Simulation summary

| Crystal | Symmetry | Case | Functional | Remark | Fermi contact term for ⁶⁹Ga [MHz] | Dipolar hyperfine coupling T(⁶⁹Ga) (A∥ = A_iso + 2T) [MHz] |
|---|---|---|---|---|---|---|
| beta-Ga₂O₃ | C2/m | N substitutional on O (N(O)), charge +2, spin 1/2, on the O site with 3 Ga at a mean 1.91 Å, about C1 symmetry, nucleus: Ga with 5 O at 1.92 to 2.09 Å and 1 N at 2.10 Å, 2.1 Å from the atom with the most spin | DD-PBE0 on HSE06 geometries | the isotropic part lacks core polarization | -55.1 | 1.89 |
| α-GaN | - | Fe–vacancy complex (Fe(Ga)–V(N)), charge +2, spin 2, about Cs symmetry, nucleus: Ga with 3 N at 1.87 to 1.88 Å, 3.66 Å from the atom with the most spin | DD-PBE0 on HSE06 geometries | the isotropic part lacks core polarization | 3.84 | -1.08 |
| GaInO₄Zn | P2/m | W–vacancy complex (W(In)–V(In)), Ga and Zn ordered in rows, charge +2, spin 1, on the In site with 6 O at a mean 2.19 Å and the In site with 6 O at a mean 2.19 Å, about C2 symmetry, nucleus: Ga with 5 O at 1.87 to 2.21 Å, 3.83 Å from the atom with the most spin, mean of 2 alike | DD-PBE0 on HSE06 geometries | the isotropic part lacks core polarization | -3.17 | 0.19 |